DFT results

formula, space group, system, method, remark, result
wurtzite GaN, P6_3mc, Zn replacing Ga next to As replacing N, HSE06 hybrid DFT, As_N–Zn_Ga(+3) can rearrange into a lower defect; As_N–Zn_Ga can rearrange into a lower defect, transition level above valence band (+3/+1) 0.20 eV; transition level below conduction band (+3/+1) 3.00 eV
La4Si2O7S3, I4_1/amd, "vacant O site, Wyckoff position 16h (0, 0.03, 0.17)", DD-RSH-CAM, further charges may be stable, transition level above valence band (+2/0) 2.48 eV; transition level below conduction band (+2/0) 1.95 eV